crystal, case, method, remark, binding energy offset of the zirconium 3d5/2 photoemission peak from the substrate's own peak [eV]
hydroxylated m-ZrO2(-111) at a bridging OH coverage of 4.5 nm⁻², "surface Zr atom (bonded to 6 O, and to N of the adsorbate; 1.1 Å below the adsorbate-free surface's top heavy atom) beside the adsorbed product of the step O-H* + Ta(NtBu)(NEt2)3 → O-Ta(NtBu)(NEt2)2* + HNEt2, adsorbed at a surface density of 0.75 × 10¹⁴ per cm²", HSE06 ΔSCF on r2SCAN+rVV10 geometries, "its lab check passed, but had no case like this; the product may have lower forms; less sure for a transition metal in a compound", 0.02